| formula | space group | case | functional | remark | result |
|---|---|---|---|---|---|
| BiNbC2 | R3m | nanosheet, 3 layers thick | optB88-vdW | doubtful | E_vac − EF 5.94 eV |
| CoNiSi4 | P4/mmm | neutral native Si interstitial (Si_i), supercell size: 24 atoms | DFT-PBE | - | displacement d_max of the most displaced host atom 1.927 Å |